Calculated properties

Q: What does PBEsol on r2SCAN+rVV10 geometries give for an unsupported (11-20) slab of corundum-type α-Al2O3 (space group R-3c) containing 6 cation layers (top and bottom surfaces each with 2 NH3 added per 36 Å², Miller indices of the 4.8 × 4.8 × 13.0 Å cell) (remark: not checked against measurements; sensitive to the arrangement of H)?
A: The unsigned vacuum potential jump ΔV_vac between opposite faces is 0.00 eV.

Q: What does harmonic transition-state theory on r2SCAN+rVV10//rev-vdW-DF2 give for the reaction CH2C(CH2)CH2O* → tmm* + O* on Ru(10-11) (tmm: trimethylenemethane) (remark: the same calculation in rev-vdW-DF2 missed its lab check on barriers)?
A: The log10 kf(200 °C) in s⁻¹ is 6.3, the log10 kf(300 °C) in s⁻¹ is 7.6, the log10 kf(400 °C) in s⁻¹ is 8.5 and the log10 of the backward rate constant in site⁻¹ s⁻¹ at 300 °C and unit coverages is -2.9.

Q: What does harmonic transition-state theory on r2SCAN+rVV10//rev-vdW-DF2 give for the reaction TiCp(NH)Cl* → TiCpNCl* + H* on N/Ti-terminated TiN(100) (remark: the same calculation in rev-vdW-DF2 missed its lab check on barriers)?
A: The log10 kf(200 °C) in s⁻¹ is -2.1, the log10 kf(300 °C) in s⁻¹ is 0.5, the log10 kf(400 °C) in s⁻¹ is 2.3 and the log10 of the backward rate constant in site⁻¹ s⁻¹ at 300 °C and unit coverages is 6.7.

Task: estimate the r2SCAN with semicore states result for an O atom (bonded to 1 In, 1 Ga and 1 Zn at 1.82 to 2.16 Å) in melt-quenched amorphous InGaZnO4 (quench rate 3 K/ps) (quenched structure 3, no defects) (remark: such values missed their lab check; a learned potential made the glass).
Answer: ¹⁷O C_Q -5.00 MHz

Task: estimate the LDA result for a 5-layer stack of WSe2 in AbA CaC AbA BcB CaC stacking (stacking listed bottom to top, anions in uppercase) (remark: not checked against measurements).
Answer: E_VBM − E_vac (top side) -5.162 eV and energy of the conduction band bottom with the top-side vacuum level set to zero -4.219 eV

Task: estimate the HSE06 ΔSCF on r2SCAN+rVV10 geometries result for a surface Hf atom (bonded to 6 O, and to P of the adsorbate; 1.8 Å below the adsorbate-free surface's top heavy atom) beside intact adsorbed PH3 on hydroxylated monoclinic HfO2(-111), with 2.3 terminal OH and 2.3 bridging OH per nm² (coverage 0.76 per nm²) (remark: its lab check passed, but had no case like this; less sure for a transition metal in a compound).
Answer: XPS chemical shift of Hf 4f7/2 from the substrate component 0.09 eV

Task: estimate the r2SCAN result for Hg3Tl (space group Pm-3m) (r2SCAN structure).
Answer: average carrier speed at the Fermi level 13.0 ×10⁵ m/s

Task: estimate the PBE0-D3(BJ)/SMD//B3LYP-D4 result for the solution reaction HF + Sn(OH)3(OSi(OH)3) → SiF(OH)3 + Sn(OH)4 (solvent: water) (in pure water, 1 M undissociated molecules, continuum solvation only) (remark: checked against only a few measurements; the continuum hydrates HF too weakly).
Answer: change in Gibbs energy on reaction at 25 °C -38.7 kJ mol⁻¹